First-principles data

At the DFT-r2SCAN level, Y₂OS in P4/nmm, No. 129 shows an electronic density of states at the Fermi level N(EF) of 0.14 per eV per atom.
According to DFT-r2SCAN, YScMn₂Si₂ in P4mm, No. 99 has an imaginary part of the dielectric constant due to interband transitions at 3 eV of 12 and an imaginary part of the dielectric constant due to interband transitions at 5 eV of 8.6.